Computed values

crystal  space group  case  method  result
GaAlNBi  Pmn21, No. 31  (010) biaxial strain, ε∥ = +3.6%, ε⊥ = 0  LDA  density of states N(E) averaged over approximately EF ± 0.2 eV 0.304 states/eV per atom
V2GaC  P63/mmc  -  rev-vdW-DF2  density of states N(E) averaged over approximately EF ± 0.2 eV 0.585 states/eV per atom
Ta7Ni intermetallic  Im-3m, No. 229  +0.75% equibiaxial strain in (110)  HSE06  density of states N(E) averaged over approximately EF ± 0.2 eV 0.897 states/eV per atom; ΔE vs. the undeformed cell 1.216 meV per atom; mean biaxial stress (tension positive) 1.343 GPa
calcium rhodium cobalt phosphide (CaRhCoP2)  I-4m2, No. 119  -  PBEsol  density of states N(E) averaged over approximately EF ± 0.2 eV 0.630 states/eV per atom; spin polarization near the Fermi level 12.14 %; Hill shear modulus 79.12 GPa; Young's modulus (Voigt–Reuss–Hill average) 197.2 GPa; elastic stiffness c11 227.8 GPa; elastic stiffness c12 64.85 GPa
MnFe5Pd2 intermetallic  I4/mmm, No. 139  -  optPBE-vdW  density of states N(E) averaged over approximately EF ± 0.2 eV 1.130 states/eV per atom; spin polarization near the Fermi level -47.83 %; largest single-site spin moment (m_max) 3.203 μB
Hf2VIn intermetallic  P4/mmm, No. 123  +0.5% equibiaxial strain in (001)  optB88-vdW  density of states N(E) averaged over approximately EF ± 0.2 eV 1.092 states/eV per atom; Fermi velocity averaged over the Fermi surface 2.771 10⁵ m/s
manganese platinum silicide (MnPt7Si2)  I4/mmm, No. 139  ε_[001] = -1%, uniaxial  r²SCAN  density of states N(E) averaged over approximately EF ± 0.2 eV 0.402 states/eV per atom; spin polarization near the Fermi level -5.27 %; largest single-site spin moment (m_max) 4.089 μB
Ti5Ru3 intermetallic  P4/mmm, No. 123  (100) biaxial strain, ε∥ = +2.4%, ε⊥ = 0  SCAN  density of states N(E) averaged over approximately EF ± 0.2 eV 0.793 states/eV per atom